amorphous HfO$_2$ with 6.7 OH groups/nm², C atom (bonded to 2 H and O, and to O of the surface) of intact adsorbed HCHO, coverage 0.84 per nm² | HSE06 ΔSCF on r2SCAN+rVV10 geometries (remark: not checked against measurements; one small patch, and a learned potential made the glass; at best metastable, as a reacted form is lower; a bond of the surface opens) | core-level C 1s binding-energy shift (relative to C bonded to 2 H and O in gaseous HCHO) -1.46 eV
aqueous SiF$_3$-OSi(OH)$_3$ + F⁻ reaction (Si–O cleavage, SiO$_2$ cluster model), no further explicit waters, etchant at 1 mol/L, associative path | r2SCAN-D4/SMD//B3LYP-D4 (remark: this method missed its lab check; the change with temperature is unreliable; rough, as its top isn't a saddle; with so few waters the barrier may be far off) | log10 of the Eyring rate per bond in s⁻¹ (80 °C, 1 mol/L of etchant) -7.8
amorphous In-Zn oxide (In:Zn = 1:2), O atom (neighbours Zn at 2.03 Å (which has 5 O), In at 2.14 Å (6 O), Zn at 2.15 Å (4 O), In at 2.19 Å (5 O)), defect-free, quenched sample 4, 1 eV broadening, energy scale calibrated to ZnO's measured peak | r2SCAN with half a core hole (remark: such values missed their lab check; a learned potential made the glass) | onset of the O K-edge absorption (where the cross-section reaches 0.25 Mb) 531.32 eV | centroid of the O K-edge absorption (over 528 to 548 eV) 538.52 eV | peak energy of the O K-edge absorption (1st of 3 peaks) 533.6 eV | peak energy of the O K-edge absorption (2nd of 3 peaks) 535.0 eV | peak energy of the O K-edge absorption (3rd of 3 peaks) 539.3 eV
monoclinic ZrO2 (P21/c), F on O's site next to Ti on Zr's site, charge -1, spin 1, on the O site with 3 Zr at a mean 2.09 Å, about C1 symmetry | HSE06 | net spin on all the F atoms 0.02 electrons | net spin on all the O atoms 0.24 electrons | net spin on all the Ti atoms 1.59 electrons | net spin on all the Zr atoms 0.14 electrons